When gaseous Os(OH)3⁻ (singlet, anion of: trihydroxoosmium) is calculated with ωB97X-D3(BJ) (remark: a ground state's spin is unsure), the Os–O interatomic distance (central atom to ligand) is 1.896 angstrom and the O-Os-O bond angle is 120 degrees.
We ran ωB97X-D3(BJ) on gaseous OsO2F2 (name: difluorodioxoosmium) and found that its Os–O interatomic distance (central atom to ligand) is 1.665 angstrom, its Os–F interatomic distance (central atom to ligand) is 1.871 angstrom, its F-Os-F bond angle is 79 degrees, its F–Os–O valence angle is 112 degrees and its O-Os-O bond angle is 121 degrees.
When gaseous OsO3F⁺ (singlet, cation of: fluorotrioxoosmium) is calculated with ωB97X-D3(BJ), the Os–O interatomic distance (central atom to ligand) is 1.655 angstrom, the r(Os-F) is 1.796 angstrom, the F–Os–O valence angle is 110 degrees and the O-Os-O bond angle is 109 degrees.
When gaseous OsOCl⁻ (singlet, anion of: chlorooxoosmium) is calculated with ωB97X-D3(BJ), the r(Os-O) is 1.682 angstrom, the r(Os-Cl) is 2.298 angstrom and the Cl–Os–O valence angle is 180 degrees.
When gaseous OsO2Cl (name: chlorodioxoosmium) is calculated with ωB97X-D3(BJ), the Os–O interatomic distance (central atom to ligand) is 1.670 angstrom, the r(Os-Cl) is 2.199 angstrom, the Cl–Os–O valence angle is 117 degrees and the O-Os-O bond angle is 125 degrees.